DFT results

compound & symmetry & system & functional & theoretical minimum direct band gap [eV] \\
\hline
TlAsF$_6$ & R$\bar{3}$m, No. 166 & - & HSE & 6.330 \\
RbCa$_2$O$_6$At & R$\bar{3}$, No. 148 & using the RbSr$_2$O$_6$At cell parameters & HISS+SOC & 4.074 \\
Ca2CdSbBi & Cmc21 & - & DD-PBE0 & 0.500 \\
MgIn2Te4 & I-42m & - & DSH & 1.774 \\